Computed values

Pd8AgSn2 intermetallic [Immm] was studied in r2SCAN, where its volume equals 16.6 Å³ per atom. Ca2PdPt intermetallic [Fm-3m] was studied in r2SCAN, where its mean Bader basin volume V_Bader of Ca equals 12.9 Å3, its mean Bader basin volume V_Bader of Pd equals 26.8 Å3 and its mean Bader basin volume V_Bader of Pt equals 31.5 Å3.